Simulation summary

With r²SCAN+D3(BJ)-ATM+SOC, we obtain for the (11-20) facet of As2AuBa2Cu (space group #187) (4.4 Å thick layer) a valence band maximum below the vacuum level of 3.07 eV.

Calculations on the point defect Ge_{Hg} in stannite-type Cu2HgSnTe4 (1/4 substitution) with r2SCAN yield an a of 6.311 Å, a unit cell dimension c of 12.22 Å, a mean dopant–neighbour distance over the 4 closest atoms of 2.834 Å and a relative variation of the volume per atom of 0.030 %.

With SOGGA, we obtain for the (10-10) surface of CaPt2 (space group P63/mmc) (13.9 Å film) (remark: doubtful: it includes the strain energy of another functional's geometry) a surface formation energy of 1.47 J/m2.

Calculations on the (100) facet of Ag2InSr2 (space group #127) (8.1 Å thick layer) with HISS (remark: doubtful: it includes the strain energy of another functional's geometry) yield a surface formation energy of 0.58 J/m2.

Calculations on a 2D slab of HgSe2Sn (space group #160) (2-layer stack) with rVV10 (remark: doubtful: the gap is so narrow that the bands may be crossed or inverted) yield a calculated minimum direct energy gap of 0.238 eV.

Calculations on the (110) facet of Co5Hf4Y (space group #123) (8.9 Å thick layer) with HSE06 yield a magnetization M of 0.40 Bohr magnetons per atom.

Calculations on GeIn (space group #123) with HSE06 (remark: doubtful: it includes the strain energy of another functional's geometry) yield an alloy formation energy referenced to the I4/mmm phases of indium and germanium of 34.93 meV per atom.

Calculations on ordered LaZn3Si0.5Ge0.5 (space group #38) with WC yield a ΔEf of -0.47 eV/atom.

Calculations on the (010) facet of BrCaI2K (space group #11) (9.2 Å thick layer) with HISS+SOC yield an electron affinity of 1.97 eV.

Calculations on the point defect Re_{Sb} (site 2 of 3) in SbTe (space group #164) (1/18 substitution) with B3LYP (remark: doubtful) yield a total magnetization of the cell of 0.500 μ_B and a max. atomic spin moment ms of 0.232 μ_B.

With LDA, we obtain for TiMnTe8 (space group P422) a density of states N(E) averaged over approximately EF ± 0.4 eV of 0.514 states/eV per atom, an electron spin polarization in an energy window around EF of 30.82 %, a max. atomic spin moment ms of 3.352 μ_B and an E_mix (ref. TiTe4 and MnTe4, both P4/mcc) of 11.94 meV per atom.

Calculations on the point defect Sn_{Al} in AlFe2Ta (space group #123) (1/8 substitution) with PBEsol yield a calculated HOMO-LUMO gap of 0.000 eV.